Simulation summary

Al₇P₂As₅ (space group R3m, rhombohedral), biaxial ε∥ = -1%, (0001) plane
functional: DFT (LDA)
remark: doubtful
mean electron mass: 0.35 m_e

ordered Hg₀.₂₅Zn₀.₇₅S₀.₅Se₀.₅ (space group Amm2, orthorhombic), biaxial ε∥ = +1%, (010) plane
functional: DFT-PBEsol
mean electron mass: 0.07 m_e

alpha-cristobalite-like CO2 (space group P41212), -1.2% biaxial strain in the (001) plane
functional: DFT (LDA)
mean electron mass: 0.88 m_e

ordered Ge₀.₅Si₀.₅O₂ (space group Cc, monoclinic), +2% (100) biaxial strain, out-of-plane dimension fixed
functional: DFT-r2SCAN
mean electron mass: 0.52 m_e

MoSeTe (space group P6̄m2, hexagonal), +2.25% (0001) biaxial strain, out-of-plane dimension fixed
functional: DFT (LDA)
remark: doubtful: the gap is so narrow that the bands may be inverted
mean electron mass: 0.62 m_e

W4SSe7 (space group Pm), +3.6% shear strain between [010] and [001]
functional: GFN1-xTB (tight binding)
remark: doubtful
mean electron mass: 0.57 m_e

Zn2STe (space group R3m), +0.8% biaxial strain in the (0001) plane
functional: PBE+D3
mean electron mass: 0.11 m_e

CdSbS₃ (space group C2/m, monoclinic)
functional: PBE+D3(BJ)
mean electron mass: 0.21 m_e

gallium(II) telluride, two-dimensional crystal
functional: rev-vdW-DF2
mean electron mass: 0.28 m_e

TiO2 (space group P3221), -1.5% biaxial strain in the (0001) plane
functional: GFN1-xTB (tight binding)
mean electron mass: 2.20 m_e
measured: unstrained TiO2 (anatase, I41/amd): electron mass = 1 m_e (approximate)

ordered MoS₀.₅Te₁.₅ (space group Imm2, orthorhombic), biaxial ε∥ = -0.5%, (010) plane
functional: optB88-vdW
mean electron mass: 0.67 m_e

zinc-blende gallium(III) nitride (space group F4̄3m, cubic), biaxial ε∥ = +3%, (110) plane
functional: DFT (LDA)
mean electron mass: 0.14 m_e
measured: unstrained GaN (zincblende, F-43m): electron mass = 0.15 m_e

Al₂B₂N₃As (space group Pmm2, orthorhombic), at p = 6 GPa
functional: rev-vdW-DF2
mean electron mass: 0.19 m_e

Li₆ZnO₄ (space group P4₂/nmc, tetragonal)
functional: SCAN
mean electron mass: 0.60 m_e

Li₂PbHfSe₄ (space group Pmm2, orthorhombic), at p = 1 GPa
functional: WC
mean electron mass: 0.41 m_e

La2GeI2 (space group R-3m)
functional: rev-vdW-DF2
mean electron mass: 0.36 m_e

KYSn₂O₆ (space group P4/mmm, tetragonal)
functional: DFT-PBEsol
mean electron mass: 0.22 m_e

scheelite-type thorium germanate, biaxial ε∥ = +1.5%, (001) plane
functional: DFT-r2SCAN
mean electron mass: 0.65 m_e

Al4PAs2Sb (space group R3m)
functional: DFT-PBEsol
mean electron mass: 0.32 m_e

SnSi7C8 (space group Cm), -4.5% uniaxial strain along [001]
functional: DFT (LDA)
mean electron mass: 0.35 m_e

CdMg4S5 (space group R3m)
functional: mBJ
mean electron mass: 0.39 m_e

w-BN (space group P63mc)
functional: DFT-r2SCAN
mean electron mass: 0.41 m_e

In₃Ga₂AlN₆ (space group Cm, monoclinic)
functional: DFT-r2SCAN
mean electron mass: 0.11 m_e

BaGa₂HfO₆ (space group I4̄2m, tetragonal)
functional: DFT-PBE
mean electron mass: 0.41 m_e